## SrTl2In2 [I4/mmm, no. 139]
DFT-PBEsol results
magnetic moment per atom: 0.00 Bohr magnetons per atom

## YbAgPb [P-6m2]
DFT (r2SCAN) results
magnetic moment per atom: 0.00 Bohr magnetons per atom

## InSeI [P3m1]
optB86b-vdW results
magnetic moment per atom: 0.00 Bohr magnetons per atom

## MnGe3Te4 [Pm, no. 6]
r2SCAN+rVV10 results
magnetic moment per atom: 0.00 Bohr magnetons per atom

## LiGeBr3 [P1, no. 1]
r2SCAN+rVV10 results
magnetic moment per atom: 0.00 Bohr magnetons per atom

## Cs3V5O14 [P31m, no. 157]
DFT-PBEsol results
magnetic moment per atom: 0.00 Bohr magnetons per atom

## CaIn4I2Br4 [P4/mnc, no. 128]
r2SCAN+rVV10 results
magnetic moment per atom: 0.00 Bohr magnetons per atom

## NaLiBi2 [P4/mmm, no. 123]
DFT (r2SCAN) results
magnetic moment per atom: 0.00 Bohr magnetons per atom

## LaAu2In2 [P4/nmm, no. 129]
DFT (r2SCAN) results
magnetic moment per atom: 0.00 Bohr magnetons per atom

## ZnGa2As3H3Se [Cmc21]
DFT (r2SCAN) results
magnetic moment per atom: 0.00 Bohr magnetons per atom

## Cs3HgBr5 [I4/mcm, no. 140]
r2SCAN+rVV10 results
magnetic moment per atom: 0.00 Bohr magnetons per atom

## SrAuSb [P63/mmc]
DFT (r2SCAN) results
magnetic moment per atom: 0.00 Bohr magnetons per atom

## ScAg2In [Fm-3m, no. 225]
r2SCAN+rVV10 results
magnetic moment per atom: 0.00 Bohr magnetons per atom

## LiGa2AsSe2 [I-4m2, no. 119]
hybrid DFT (HSE06) results
magnetic moment per atom: 0.00 Bohr magnetons per atom

## MoAlB MAB phase [Cmcm]
DFT (r2SCAN) results
magnetic moment per atom: 0.00 Bohr magnetons per atom

## SnGeSe2 [R3m, no. 160]
DFT (r2SCAN) results
magnetic moment per atom: 0.00 Bohr magnetons per atom